Simulation summary

| crystal | system | theory | remark | result |
|---|---|---|---|---|
| interstitial H in a-InGaZnO4 at a reduced density of 5.53 g/cm³ | q = +1, O–H group with O–Ga = 1.88 Å, O–Zn = 2.09, 2.12 Å, H···O = 2.21 Å to the next O | DFT-r2SCAN | a learned potential made the glass; this method's wavenumbers just missed their lab check | O-H stretching frequency in the harmonic approximation 3558 cm-1; O-H bond length 0.976 Å |
| H_i in a-In-Ga-Zn-O (In:Ga:Zn = 2:3:1) | charge state +1, OH group bound to Ga (1.85 Å) and In (2.21 Å) through O, H···O distance to the next O 1.71 Å | DFT-r2SCAN | a learned potential made the glass; this method's wavenumbers just missed their lab check | O-H stretching frequency in the harmonic approximation 3042 cm-1; O-H bond length 1.000 Å; net atomic charge of H from Bader analysis 0.63 e |